crystal  symmetry  case  theory  remark  result
gallium zinc oxide (amorphous, 5 Ga per 1 Zn)  -  O atom (bonded to 3 Ga; 3.77 Å from the defect) at an O vacancy holding two H (charge 0; as two H on metals; the missing O was bonded to 2 Ga and 2 Zn; nearest metals Zn at 1.8 Å, Ga at 2.0 Å, Ga at 2.1 Å, Zn at 2.3 Å and Ga at 3.3 Å)  LAK on r²SCAN geometries  such values missed their lab check; a learned potential made the glass  quadrupole coupling C_Q of ¹⁷O 4.45 MHz
monoclinic hafnia  P2_1/c  Mg(Hf)-C(O), charge -2, at a 3-fold site of O, C1 symmetry, atom: the defect's C, with 1 O and 3 Hf as neighbours  RPBE at r²SCAN's lattice  -  single-atom (Einstein) wavenumber (stiffest axis, with all other atoms held) 745 cm-1
pristine TiN(100)  -  ordered monolayer of the thiol C2H6S (R-SH → RS* + ½ H2, R = ethyl)  r²SCAN+rVV10 on rev-vdW-DF2 geometries  this kind of calculation missed its lab check  packing density with the lowest energy per molecule (out of 3.2, 3.74 and 4.48) 3.20 molecules/nm²
layered perovskite Sr2TiO4 (Ruddlesden-Popper type) with Pb occupying 2 of the Sr sites in every 4 formula units  -  lowest arrangement found, stress-free, space group P-1, the ideal Ruddlesden-Popper cell's axes a ≤ b  PBEsol on r²SCAN+rVV10 geometries  not checked against measurements  mean Born effective charge of Ti along a 7.02 e; mean Born effective charge of Ti along b 6.66 e; mean Born effective charge of Ti along c 5.16 e; mean Born effective charge of O along a -3.07 e; mean Born effective charge of O along b -2.96 e; mean Born effective charge of O along c -2.75 e
amorphous indium gallium zinc oxide with an atomic ratio of In:Ga:Zn = 4:2:3  -  O atom (bonded to 1 In and 3 Zn at 2.00 to 2.11 Å), defect-free, quenched sample 4  LAK on r²SCAN geometries  such values missed their lab check; a learned potential made the glass  quadrupole coupling C_Q of ¹⁷O -3.22 MHz
wurtzite GaN with 33.3% Y on the cation sublattice  -  stress-free, one quasi-random Ga32Y16N48 cell, uniform polarization reversal through the layered hexagonal structure  DFT-LDA  the same calculation in r2SCAN+rVV10 missed its lab check; real films switch at far lower fields  intrinsic coercive field from the path's steepest slope (forward) 21.7 MV/cm; intrinsic coercive field from the path's steepest slope (backward) 22.2 MV/cm
indium gallium oxide (amorphous, 2 In per 1 Ga)  -  O atom (bonded to 3 In at 2.09 to 2.17 Å), defect-free, quenched sample 1  LAK on r²SCAN geometries  such values missed their lab check; a learned potential made the glass  quadrupole coupling C_Q of ¹⁷O 3.54 MHz
zinc blende Al0.67Sc0.33N with Ge on 12.5% of the cation sites and compensating vacancies on 4.17% of the cation sites  -  stress-free, one quasi-random Al24Sc16Ge6N48 cell  r²SCAN+rVV10  not checked against measurements  lattice constant a 4.550 Å
*SiCl2F2 → *SiCl2F + *F on Mo5Si3(110) (Si-terminated)  -  -  rev-vdW-DF2  not checked against measurements  reaction energy (each species adsorbed separately) -0.61 eV
polar Pca2₁ phase of Hf0.5Zr0.5O2 with 12.5 cat.% Sb and compensating vacancies on 3.12% of O sites  -  stress-free, one quasi-random Hf14Zr14Sb4O62 cell, single domain, axis 1 the long one and 3 along the polarization as counted from fluorite  r²SCAN+rVV10  not checked against measurements; functionals disagree widely  piezoelectric constant e33 -2.06 C/m²
diamond cubic silicon  Fd-3m  Cl(i), net spin 0 μB at charge +1 and 1 μB at charge 0  HISS  depends on the cell's size  mass-weighted displacement ΔQ between the charge states (+1/0) 0.51 amu^½ Å; largest displacement of an atom between the charge states (+1/0) 0.04 Å
gas-phase dissociation TaCl2(OEt) → TaCl2 + OEt  -  -  ωB97M-V//ωB97X-D3(BJ)  not checked against measurements; spin-contaminated; a ground state's spin is unsure; a structure keeps a stray imaginary mode  bond dissociation energy at 0 K 5.15 eV
bond scission in a free CH2(SiCl3)2 molecule to form SiCl3CH2 and SiCl3  -  parent molecule: bis(trichlorosilyl)methane  B2GP-PLYP-D3(BJ)//ωB97X-D3(BJ)  not checked against measurements  bond dissociation energy at 0 K 3.93 eV
Zr substituting for Al at the Σ3 (111)[1-10] symmetric tilt grain boundary in CsCl-type NiAl  -  one solute atom per 0.57 nm²  RPBE  not checked against measurements  Rice-Wang change in the work of separation per solute atom (negative if embrittling) (solute at its most stable site on either fracture surface) 0.01 eV
gas-phase dissociative electron attachment e⁻ + SnH(OMe) → SnH + OCH3⁻  -  -  r²SCAN-D4//ωB97X-D3(BJ)  not checked against measurements  thermochemical threshold energy at 0 K 1.74 eV
zinc-blende GaAs  F-43m  vacancy of As next to a vacancy of Ga, in its lowest form at each charge  HSE  -  relaxation volume (charge -2, Fermi level at the valence band top) -24.7 Å³; relaxation volume (charge -2, Fermi level at the conduction band bottom) -62.2 Å³; slope of the formation energy with tensile biaxial strain in the (001) plane (charge -2, Fermi level at the valence band top, minimum over orientations) 93 meV/%; slope of the formation energy with tensile biaxial strain in the (001) plane (charge -2, Fermi level at the valence band top, maximum over orientations) 197 meV/%; slope of the formation energy with tensile strain under uniaxial stress along [110] (charge -2, Fermi level at the valence band top, minimum over orientations) 40 meV/%; slope of the formation energy with tensile strain under uniaxial stress along [110] (charge -2, Fermi level at the valence band top, maximum over orientations) 150 meV/%
the aqueous cleavage of the Ge-O bond of Ge(OH)3-OSiH3 (a cluster model of SiGe's oxide) by Cl⁻  -  3 further explicit waters, etchant at 1 mol/L, associative path  ωB97M-V/C-PCM//B3LYP-D4  this method missed its lab check; the change with temperature is unreliable  log10 of the Eyring rate per bond in s⁻¹ (80 °C, 1 mol/L of etchant) -1.4
amorphous indium gallium zinc oxide with an atomic ratio of In:Ga:Zn = 1:1:2  -  Zn atom (bonded to 4 O; to 5 O without the defect; 2.53 Å from the defect) at an O vacancy (charge +2; the missing O was bonded to 1 In, 1 Ga and 2 Zn; nearest metals Zn at 1.8 Å, In at 2.3 Å, Zn at 2.5 Å, Zn at 3.0 Å and Ga at 3.1 Å)  r²SCAN  such values missed their lab check; a learned potential made the glass; includes a lasting rearrangement of the glass  quadrupole coupling C_Q of ⁶⁷Zn 34.9 MHz; field-gradient asymmetry η 0.33
Ni(acac)2 + H → Ni(acac) + H(acac) (all species adsorbed on Ni(111))  -  Hacac: acetylacetone (enol), acac: acetylacetonate  rev-vdW-DF2  close to its periodic image, so may depend on the cell's size; the saddle is only one stage's, and another may be higher; DFT didn't follow the whole path  Ni-O distance in the transition state (breaking bond) 2.45 Å; O-H distance in the transition state (forming bond) 0.99 Å; magnitude of the transition state's imaginary frequency (rigid slab) 52 cm-1; net Bader charge on the adsorbate in the transition state -0.51 e; zero-point correction to the forward barrier 0.09 eV
gas-phase reaction NiBr2 + H2 → NiHBr + HBr  -  -  transition-state theory on r²SCAN-D4//PBE0-D3(BJ)  not checked against measurements; the saddle lies below the separated products; the program warned about an electronic state; oxidative addition wasn't searched  log10 of the rate per molecule in s⁻¹ under 100 Pa of the co-reactant (200 °C) -8.8; log10 of the rate per molecule in s⁻¹ under 100 Pa of the co-reactant (300 °C) -5.7; log10 of the rate per molecule in s⁻¹ under 100 Pa of the co-reactant (400 °C) -3.5
the aqueous oxidation of the Ga-P bond of Ga(OH)2(H2O)-PH2 (a cluster model of GaP) by Br2  -  3 further explicit waters, etchant at 1 mol/L, multistep oxidation  ωB97M-V/C-PCM//B3LYP-D4  this method missed its lab check; the change with temperature is unreliable; rough, as its top isn't a saddle; the metal has fewer neighbors than in many solids, so may react far more easily than its film; the metal may hold too few waters; ωB97M-V's barriers on metals are below measured ones  log10 of the Eyring rate per bond in s⁻¹ (80 °C, 1 mol/L of etchant) 11.1
Hdmpd adsorbed on Ru(10-15)  -  Hdmpd: 2,4-dimethyl-1,3-pentadiene  detailed balance with unit sticking on r²SCAN+rVV10//rev-vdW-DF2  the same calculation in rev-vdW-DF2 missed its lab check on binding energies  log10 of the desorption rate constant in s⁻¹ (200 °C) -20.1; log10 of the desorption rate constant in s⁻¹ (300 °C) -13.3; log10 of the desorption rate constant in s⁻¹ (400 °C) -8.6
gaseous RuBr3  -  -  PBE0-D3(BJ)  -  dipole moment 0.24 D; HOMO energy -7.73 eV; computed HOMO-LUMO gap 3.09 eV; zero-point energy 6.3 kJ/mol; standard entropy at 298 K 381 J/(mol K); harmonic wavenumber of the strongest infrared band 330 cm-1
interstitial H in amorphous InGaZnO4 of low density (5.24 g/cm³)  -  168-atom sample no. 1  HSE06 (relaxed in HSE06)  a learned potential made the glass; the activation energy is too high, to judge by measurements  long-range migration barrier from the deepest site (charge +1) 1.20 eV
alpha-MoSi2  I4/mmm  r2SCAN structure  r²SCAN+SOC + Boltzmann transport with a constant mean free path  the same calculation in r2SCAN missed its lab check  ordinary weak-field Hall coefficient at 295 K (negative if electron-like) (field along a) -15.4 ×10⁻¹⁰ m³/C; ordinary weak-field Hall coefficient at 295 K (negative if electron-like) (field along c) 46.7 ×10⁻¹⁰ m³/C; ordinary weak-field Hall coefficient at 295 K (negative if electron-like) (averaged over directions) 5.34 ×10⁻¹⁰ m³/C
osmium  P6_3/mmc  free-standing [0001] nanowire (d = 0.46 nm), 5 atoms per repeat  PBEsol on rescaled r²SCAN geometries  this method missed its lab check on elements' work functions; the relaxation wasn't fully converged  work function 4.56 eV
single Pd atom on freestanding 1H-NbS2 monolayer with an S divacancy formed by removing the top and bottom S atoms of one column  -  -  r²SCAN+rVV10 on rev-vdW-DF2 geometries  this method missed its lab check; noisy, as this method makes the sheet falsely magnetic  binding energy (at its deepest site, against the free atom, positive if bound) 4.85 eV; energy relative to the free atom (at the transition state for passing through) -3.41 eV; energy relative to an adatom on the pristine sheet (at its deepest site) -1.56 eV; energy relative to an adatom on the pristine sheet (at the transition state for passing through) -0.11 eV
fcc iridium  -  Ir-vacancy-assisted migration of Ir-site Pd, path: the lowest for long-range travel  r²SCAN  the same calculation in PBEsol missed its lab check  lowest principal value of the saddle's elastic dipole less the ground state's orientation average (positive if it expands the crystal) -1.4 eV; middle principal value of the saddle's elastic dipole less the ground state's orientation average (positive if it expands the crystal) 6.3 eV; highest principal value of the saddle's elastic dipole less the ground state's orientation average (positive if it expands the crystal) 20.4 eV
polar Pca2₁ phase of Hf0.5Zr0.5O2 with 6.25 cat.% Gd and compensating vacancies on 1.56% of O sites  -  (001) film at -1% biaxial strain, one quasi-random Hf15Zr15Gd2O63 cell  r²SCAN  not checked against measurements  lattice constant a 5.231 Å; lattice constant b 5.020 Å; lattice constant c 5.143 Å
gas-phase reaction Ir(hfac)(cod) + H2 → IrH(cod) + Hhfac  -  cod: 1,5-cyclooctadiene, hfac: hexafluoroacetylacetonato  r²SCAN-D4//PBE0-D3(BJ)  not checked against measurements  reaction enthalpy at 298 K 213.6 kJ/mol
tetragonal SrTiO3  I4/mcm  vacancy of Sr next to interstitial H, charge 0, spin 1/2, about C1 symmetry, nucleus: O with 2 Ti at 1.88 to 1.98 Å and 3 Sr at 2.61 to 2.78 Å, 2.77 Å from the atom with the most spin  r²SCAN on HSE06 geometries  this charge is never the stable one; some of the distortion may be the host's own  net spin on the atom (in its Voronoi cell) 0.044 electrons
the gas-phase reaction Zr(OiPr)4 + NH3 → Zr(NH2)(OiPr)3 + iPrOH  -  -  transition-state theory on ωB97M-V//PBE0-D3(BJ)  not checked against measurements; the saddle lies below the separated products; the barrier from the reactants' complex may be much higher  log10 of the rate per molecule in s⁻¹ under 100 Pa of the co-reactant (200 °C) -3.7; log10 of the rate per molecule in s⁻¹ under 100 Pa of the co-reactant (300 °C) -2.9; log10 of the rate per molecule in s⁻¹ under 100 Pa of the co-reactant (400 °C) -2.3